Simulation summary

| Formula | Space group | Method | CIELAB lightness L* | CIE a* | Color parameter b* | Metric chroma C*ab |
|---|---|---|---|---|---|---|
| CaCoRhB2 | I-4m2 | DFT-r2SCAN | 70 | 2 | 10 | 10 |
| La3Ni2Rh2Si4 | Immm | DFT-r2SCAN | 73 | 4 | -2 | 5 |